Computed values

Formula  Space group  System  Method  Result
V$_{2}$W  -  (10$\bar{1}$0)-oriented slab, about 11 Å thick ({211} on the underlying cubic axes), with Nb for the outermost V  r2SCAN  work function Φ 3.51 eV
monoclinic BiSbSTe$_{2}$  Cm  two-dimensional crystal, 1 layer  rev-vdW-DF2  calculated direct band gap 1.072 eV